Simulation summary

CsNaAsCl6 [P312, #149]
functional: r2SCAN+rVV10
average Bader volume of Cs: 38.9 Å³
average Bader volume of Na: 9.0 Å³
average Bader volume of As: 11.8 Å³
average Bader volume of Cl: 33.4 Å³

CaLa2Ga3 [P4/mmm, #123]
functional: r²SCAN
average Bader volume of Ca: 14.6 Å³
average Bader volume of La: 24.9 Å³
average Bader volume of Ga: 30.6 Å³

MgIn [C2/m, #12]
functional: r²SCAN
average Bader volume of Mg: 8.5 Å³
average Bader volume of In: 37.9 Å³

magnesium hafnate [Cmcm, #63]
functional: r²SCAN
average Bader volume of Mg: 5.6 Å³
average Bader volume of Hf: 9.7 Å³
average Bader volume of O: 14.5 Å³

InSnBi2 [P4/mmm]
functional: r2SCAN+rVV10
average Bader volume of In: 25.0 Å³
average Bader volume of Sn: 27.2 Å³
average Bader volume of Bi: 31.1 Å³

BaMgIn3 [I4mm, #107]
functional: r²SCAN
average Bader volume of Ba: 30.6 Å³
average Bader volume of Mg: 9.8 Å³
average Bader volume of In: 36.0 Å³

GdScSb [P4/nmm]
functional: r2SCAN+rVV10
average Bader volume of Gd: 21.7 Å³
average Bader volume of Sc: 16.2 Å³
average Bader volume of Sb: 39.4 Å³

LaAg2Sn [Fm-3m]
functional: r²SCAN
average Bader volume of La: 21.6 Å³
average Bader volume of Ag: 22.4 Å³
average Bader volume of Sn: 27.0 Å³